Calculated properties

* LaDyCo4B2C2 (#38), 1 + 1 superlattice: GGA-PBEsol (remark: not the ground state) mean nearest-neighbour (NN) distance of lanthanum for a coordination number of 22 3.093 Å